Computed values

| formula | symmetry | method | remark | E_f [eV/atom] |
|---|---|---|---|---|
| GaAlBaSe₄ | Ama2, #40 | r²SCAN+D4 | doubtful: it includes the strain energy of another functional's geometry | -1.40 |
| CdK₂GeS₄ | C2, #5 | r²SCAN+D3(BJ) | - | -1.08 |